Calculated properties

| Compound | Space group | Case | Theory | Remark | Calculated E$_g$ [eV] |
|---|---|---|---|---|---|
| InGaBAlP$_4$ | Pm, No. 6 | uniaxial strain ∥ [001]: -3.6% | RS-DDH | - | 1.16 |
| BaSr$_3$Te$_2$Br$_4$ | Pm, No. 6 | - | HSE06+D3(BJ) | - | 3.46 |
| Al$_6$PAs$_4$Sb | P3m1, No. 156 | - | HISS | - | 1.46 |
| KAg2VO4 | I-42m | at 2.5 GPa | MS0 | - | 1.32 |
| Zn$_5$S$_2$SeTe$_2$ | Cm, No. 8 | (001)-plane biaxial strain: -2% | DFT (r2SCAN) | - | 1.51 |
| CdPb$_2$I$_6$ | C2/m, No. 12 | at the lattice parameters of MgPb$_2$I$_6$ | hybrid DFT (HSE06) | - | 2.75 |
| MoSe$_3$ | Pnma, No. 62 | - | DFT (LDA) | doubtful: it relaxed to a cell whose proportions differ from the given one's by over 8% | 0.00 |
| Rb$_2$MnCl$_5$Br | I4mm, No. 107 | - | r²SCAN0 | - | 2.32 |
| Ti2NbMoN4 | P-6m2 | - | optB88-vdW | - | 0.00 |
| BaRhZn$_2$ | R3m, No. 160 | - | hybrid DFT (HSE06) | - | 0.00 |
| Li$_3$Hf$_2$ZrSe$_6$ | P$\bar{3}$1m, No. 162 | - | hybrid DFT (HSE06) | - | 0.00 |
| HfPt2S6 | R-3 | - | r²SCAN+D3(BJ)-ATM | - | 1.49 |
| Ti$_2$PdTe$_3$Se$_3$ | R3, No. 146 | at the lattice parameters of PdPt$_2$Te$_3$Se$_3$ | rVV10 | - | 0.00 |
| BeGaB | F$\bar{4}$3m, No. 216 | - | HISS | doubtful | 0.29 |
| BaMg$_2$O$_3$ | Immm, No. 71 | pressure: 8 GPa | TASK | - | 4.68 |
| HfTiSe$_3$S | C2, No. 5 | - | DFT (LDA) | - | 0.00 |